First-principles data

Compound & Space group & System & Method & Remark & Result \\
\hline
Al$_3$GaIn$_3$P$_7$ & Cm, #8 & neutral P vacancy ($\mathrm{V_{P}}$) (site 3 of 7), supercell size: 42 atoms & DFT-HSE06 & doubtful & calculated largest gap near E$_F$ 0.561 eV; total magnetization of the cell 0.500 μB; largest atomic spin magnetic moment 0.117 μB \\
BaZnIn6 & P4/mmm & neutral Ba interstitial, 32-atom cell, from the pure elements & DFT-PBEsol & - & formation energy 1.29 eV \\